Simulation summary

When Al1 Co1 O3 in Pm-3m is calculated with LDA, the net spin moment is 0.21 μB per atom.
When Rb2CoP2O7 in Cc is calculated with PBE+U, the net spin moment is 0.00 μB per atom.
We ran PBE+U on Ba2MnNbO6 in I4/mmm and found that its net spin moment is 0.00 μB per atom.
We ran r2SCAN on Lu2 Mn2 O5 in Pbam and found that its net spin moment is 0.00 μB per atom.
When CrVO4-type PVO4 in Cmcm (spins ferromagnetic) is calculated with LDA, the net spin moment is 0.33 μB per atom.
We ran PBE on Co1 Cu1 Ni2 in P4mm (-3% biaxial (001) strain at constant perpendicular cell length) and found that its net spin moment is 0.63 μB per atom.
When Fe3 Li3 O8 Pd1 in R-3m (biaxial ε∥ = +1.6%, (0001) plane) is calculated with revTPSS, the net spin moment is 1.00 μB per atom.
We ran rVV10 on FePS3 (iron thiophosphate) in C2/m (+2.25% biaxial (001) strain at constant perpendicular cell length) and found that its net spin moment is 0.80 μB per atom.